First-principles data

crystal, space group, method, rigidity modulus [GPa], elastic modulus (E) [GPa]
Heusler TiMnCo₂, #225, r2SCAN meta-GGA, 97, 244